Within r2SCAN, GaAu5Pd6 (space group No. 71) is found to have an EFG tensor eigenvalue Vzz for Ga of 1.67 ×10²¹ V/m², a gallium electric field gradient (EFG) asymmetry parameter of 0.25, an unsigned quadrupole coupling constant (QCC) of Ga of 6.92 MHz and a maximum gallium nuclear quadrupole resonance (NQR) frequency of 3.50 MHz.
Ru5MnSc2Si2 (space group No. 127) was studied in r2SCAN, where its mean atomic volume equals 15 Å3/atom.